{"compound": "dissociation of adsorbed AlHCl into adsorbed AlCl and H on Ru(0001)", "method": "optB88-vdW//rev-vdW-DF2", "remark": "the same calculation in rev-vdW-DF2 missed its lab check", "Ea from the adsorbed reactant [eV]": 0.05}